Calculated properties

| formula | functional | calculated minimum vertical gap between the valence and conduction bands [eV] |
|---|---|---|
| vacancy-ordered double perovskite cesium hexachlorotitanate | r2SCAN+U+rVV10 | 2.67 |